Calculated properties

r2SCAN+rVV10 run on HfF4(100) plus one HfF4 unit, added Hf atom (originally bonded to 6 F) carrying 1 TMEDA (TMEDA = tetramethylethylenediamine), 1.52 nm² surface cell finished: QTAIM charge of the Hf atom = 2.83 e, total ligand charge by Bader partitioning = 0.30 e, Δz(Hf), outward positive = 0.09 Å, shortest surface bond of the Hf atom = 2.02 Å, number of remaining Hf–surface bonds = 4
ωB97M-V//ωB97X-D3(BJ) run on gas-phase dissociative ionization e⁻ + Ir(EtCp)(cod) → Ir(cod)⁺ + EtCp + 2 e⁻, cod: 1,5-cyclooctadiene (remark: not checked against measurements) finished: thermochemical threshold E_th(0 K) = 10.96 eV
HSE06 ΔSCF on r2SCAN+rVV10 geometries run on hydroxylated m-ZrO2(-111) at a bridging OH coverage of 4.5 nm⁻², Zr atom (in C9H24N3Zr; bonded to 3 N, and to 2 O of the surface) of the adsorbed product of the step O-H* + Zr(NEtMe)4 → O-Zr(NEtMe)3* + HNEtMe, at a coverage of 0.75/nm² (remark: not checked against measurements; the product may have lower forms; less sure for a transition metal in a compound) finished: core-level Zr 3d5/2 binding-energy shift (relative to Zr bonded to 4 N in gaseous Zr(NEtMe)4) = 0.12 eV
r2SCAN+rVV10 run on a shorted capacitor of wurtzite ZnO (0001) between Si-ended NiSi2(111) electrodes, 8 cation planes thick, fluorite-type NiSi2 strained to fit the film, abrupt single-domain model, planes counted from the interface that the polarization points away from (remark: not checked against measurements) finished: Bader charge averaged over the cations in cation plane 7 = 1.27 e, Bader charge averaged over the cations in cation plane 8 = 1.06 e
r2SCAN run on amorphous In-Ga-Zn oxide (In:Ga:Zn = 2:1:2), In atom (bonded to 4 O; to 5 O without the defect; 2.22 Å from the defect) at an O vacancy (charge 0; the missing O was bonded to 1 In, 1 Ga and 1 Zn; nearest metals Ga at 1.5 Å, Zn at 1.6 Å, In at 2.2 Å, Zn at 3.3 Å and Zn at 3.4 Å) (remark: such values missed their lab check, which had only other elements; a learned potential made the glass) finished: nuclear quadrupole interaction constant C_Q(¹¹⁵In) = 219 MHz, quadrupolar asymmetry parameter η_Q = 0.48
r2SCAN on r2SCAN+rVV10 geometries run on dried amorphous SiO2, with strained, exposed Si and 1.4 free OH per nm², surface Si atom (bonded to 5 O; 2.0 Å below the adsorbate-free surface's top heavy atom) beside reacted SiPh(OMe)3 (split into C8H11O2Si (on O) and CH3O (on Si)), coverage 0.69 per nm² (remark: one small patch, and a learned potential made the glass; the surface is metastable, as it has a lower form; other products may be lower) finished: ground-state partial charge on Si from Bader analysis = 3.21 e, Si Bader charge (core-hole state, incl. hole charge) = 3.29 e
transition-state theory on optB88-vdW//r2SCAN+rVV10 run on bare Mo(110), reaction HfCl4 → HfCl3* + Cl* at a full inhibitor layer of aniline (bound by aniline → C6H6N* + ½ H2; 2.6 per nm²), less one molecule per cell,, 1.54 nm² cell, gas at 10 Pa (remark: not checked against measurements; the product can fall back, so it assumes a further step that takes 1 s; with estimated vibrations) finished: log10 of the net rate per site in s⁻¹ at 150 °C, ignoring competing reactions = -1.2, log10 of the net rate per site in s⁻¹ at 250 °C, ignoring competing reactions = -1.0, log10 of the net rate per site in s⁻¹ at 350 °C, ignoring competing reactions = -0.8
scalar-relativistic r2SCAN run on free pair of neutral argon and niobium atoms, lowest state identified, negative values mean the niobium end is negative finished: dipole at 0.25 Å internuclear separation = 1.03 D, dipole at 0.3 Å internuclear separation = -0.21 D, dipole at 0.35 Å internuclear separation = -0.17 D, dipole at 0.4 Å internuclear separation = -0.67 D, dipole at 0.45 Å internuclear separation = -0.68 D, dipole at 0.5 Å internuclear separation = 0.14 D
RPBE on rescaled PBEsol geometries run on titanium nitride [Fm-3m, No. 225], step edge parallel to [010] between (100) terraces, one atomic layer in height, derived from (601) without reconstruction, steps separated by terraces of width 12.6 Å (remark: the same calculation in r2SCAN+rVV10 missed its lab check) finished: formation energy per step-edge period = 777 meV, step formation energy β per unit length = 181.6 meV/Å
HSE06 on r2SCAN geometries run on amorphous In-Zn oxide (In:Zn = 1:3), Zn atom (bonded to 4 O; 2.70 Å from the defect) at interstitial H (charge -1; as a hydroxyl; nearest metals In at 2.3 Å, Zn at 2.4 Å, Zn at 2.6 Å, In at 2.7 Å and Zn at 2.7 Å) (remark: such values missed their lab check; a learned potential made the glass; it may ionize in a larger cell; metals trap two of the electrons, and in HSE06 such forms are almost never as stable as charge +1) finished: ⁶⁷Zn C_Q = 25.9 MHz
r2SCAN run on NbIr [P4/mmm] (remark: not checked against measurements; the lattice has imaginary phonons at 295 K in one or more functionals) finished: fraction of the Fermi surface area on open sheets = 50 %, fraction of the total Fermi surface area in closed hole pockets = 51 %
HSE06 run on monoclinic HfO2 [P21/c], Li on Hf's site, net spin 0 μB at charge -1 and 1 μB at charge -2, in a metastable form at charge -2 (remark: one charge is never the lowest (negative U); one vibration describes it poorly; from an extrapolated curve; such values missed their lab check) finished: Huang–Rhys factor for lattice relaxation after the charge-state change -2 → -1, evaluated in charge state -1 = 31